Calculated properties

ωB97M-V//ωB97X-D3(BJ) gives dissociative electron attachment to gas-phase CrOCl₄ yielding CrCl₄⁻ + O (remark: not checked against measurements; far from the other functionals; spin-contaminated) an E_th (thermochemical, 0 K) of -2.49 eV.
r2SCAN+rVV10 gives adsorbed SiH₄ on β-Si₃N₄(0001) terminated with 6.0 F plus 6.0 NH per nm² (adsorbed as the whole molecule, 0.67 per square nanometre) a distortion energy of the surface on adsorption of 0.00 eV, a deformation energy of the adsorbate of 0.00 eV, an adsorbate-slab interaction energy, excluding deformation energies of -0.26 eV, a non-local van der Waals contribution to the adsorption energy of -0.16 eV, a change in zero-point energy upon adsorption of 0.05 eV and a highest harmonic wavenumber of the adsorbate of 2247 cm-1.
r2SCAN+rVV10 gives w-Ga₀.₇₅Sc₀.₂₅N:B with B at 12.5% of cation sites (σ = 0, monodomain, single SQS configuration, Ga₃₀Sc₁₂B₆N₄₈) (remark: this method missed its lab check) a piezoelectric coefficient d33 of 13.4 pm/V, a piezoelectric coefficient d31 of -5.0 pm/V, a piezoelectric coefficient d15 of -2.2 pm/V and a d33,f of a substrate-clamped film along the c axis of 8.47 pm/V.
r2SCAN on r2SCAN+rVV10 geometries gives an N atom (in C6H20N3Sn, which has no bond to the surface; bonded to H, 2 C and Sn; donating an H bond to O; one of 2 alike) of reacted Sn(NMe2)4 (split into C6H20N3Sn (with H2 from the slab, with no bond to the surface) and C2H7N (with H from the slab, with no bond to the surface)) on TiN(111), with a full layer of O in the places of the next N, and H on one O in three (coverage 1.08 per nm²) (remark: an idealized termination; other products may be lower; the hole is probably overscreened in this small cell) a N Bader charge (core-hole state, incl. hole charge) of -1.22 e and an extra electrons in the adsorbate's Bader volumes with the core hole relative to the ground state (overestimate of charge transfer) of 0.26.
ωB97M-V//PBE0-D3(BJ) gives the gas-phase reaction Hf(MeCp)2Me(OMe) → Hf(MeCp)2Me + OMe (remark: not checked against measurements) a reaction enthalpy for bond cleavage at 298 K of 444.7 kJ mol⁻¹, a reaction Gibbs free energy at 298 K and 1 bar of 389 kJ mol⁻¹, a reaction Gibbs free energy at 500 K and 1 bar of 352 kJ mol⁻¹ and a reaction Gibbs free energy at 700 K and 1 bar of 314 kJ mol⁻¹.
RPBE//r2SCAN+rVV10 predicts that the reaction O-Mo(NtBu)2(NMe2)* + H2O → O-Mo(NtBu)(NHtBu)(NMe2)(OH)* (addition across a double bond; following O-H* + Mo(NtBu)2(NMe2)2 → O-Mo(NtBu)2(NMe2)* + HNMe2; the grafted Mo is bonded to one O of the surface) on α-cristobalite SiO₂(101) with single silanols (one OH per surface Si) at 4.9 per nm² (surface cell area 1.63 nm²) (remark: not checked against measurements) has a binding energy before reaction (negative if bound) of 0.13 eV, a reaction energy from separated reactants to product of 1.11 eV and a reaction energy for the lowest-energy site found, from separated reactants to product of 0.44 eV.
PBEsol predicts that the Si vacancy on Ni-terminated δ-Ni2Si(100) (unreconstructed surface, lowest-energy termination) (remark: the same calculation in r2SCAN missed its lab check on pure metals' adatoms; its lowest form is Ni vacancy plus Ni on Si's site; a lower path may exist) has a barrier height for diffusion across [010] (lowest metastable state on the path taken as zero) of 2.47 eV.
r2SCAN predicts that a substitutional aluminum impurity in diamond-cubic germanium (global-minimum configuration found for each charge state) has a relaxation volume for q = -1, E_F at the VBM of 2.3 Å³, a V_rel (q = -1, E_F = CBM) of -5.1 Å³, a slope of defect formation energy vs. (001) biaxial tensile strain, charge state -1, Fermi level at VBM of -14 meV/% and a rate of change of formation energy with axial tensile strain, stress applied along [110] only, charge -1, electron chemical potential at the valence band maximum of -7 meV/%.
harmonic transition-state theory on optB88-vdW//rev-vdW-DF2 gives Si₂H₆* dissociation into SiH₃SiH₂* and H* on the Si-terminated (112) surface of tetragonal MoSi₂ with 19.4 preadsorbed Mo atoms per nm² (1.24 nm² surface supercell) (remark: the same calculation in rev-vdW-DF2 missed its lab check on clean surfaces' barriers; the surface itself rearranges; the layer rearranges into a lower form than its reference; an adsorbed state may be short-lived; it may split as it lands; only an estimate, as no saddle converged) a log10 k_f(200 °C) in s⁻¹ of 13.0, a log10 k_f(300 °C) in s⁻¹ of 13.1 and a log10 k_f(400 °C) in s⁻¹ of 13.1.
PBEsol ΔSCF on r2SCAN geometries gives an O atom (bonded to 1 Al at 2.00 Å and 5 Ti at 2.23 to 2.38 Å; bonded to the added Al; in the electrode's outer plane) at Al on N's site (2.0 Å into the monoclinic ZrO2(010) from the electrode's outer plane) in a stack of TiN(001)/monoclinic ZrO₂(010)/TiN(001) capacitor with excess oxygen (5.5 atoms/nm²) (remark: atoms' shifts narrowly missed their lab check; one small model of the interface; includes a wider rearrangement of the stack; atoms move off their sites) an O 1s BE shift vs. the same atom without the defect of 1.05 eV, an initial-state contribution to the O 1s core-level shift relative to the same atom without the defect of 1.05 eV and a core-hole screening contribution to the O 1s shift with respect to the same atom in the absence of the defect of 0.00 eV.
CCSD(T)//ωB97X-D3(BJ) predicts that MoBr₄ + AlH(CH₃)₂ → MoHBr₃ + Al(CH₃)₂Br (gas-phase ligand exchange) (remark: not checked against measurements) has a Δ_rH(298 K) of -55.1 kJ mol⁻¹.
r2SCAN predicts that C on N's site next to Ge on Al's site in wurtzite AlN in P63mc (in its lowest form at each charge) (remark: not checked against measurements) has a relaxation volume in charge state 0 of 4.2 Å³, a slope of the defect formation energy versus biaxial strain in the (001) plane (tensile positive) for charge state 0 of -70 meV/%, a strain derivative of the defect formation energy for uniaxial stress along [100] (tensile strain positive), charge state 0, minimum over defect orientations of -26 meV/% and a highest slope of formation energy vs. tensile strain among defect orientations, uniaxial stress along [100], charge 0 of -24 meV/%.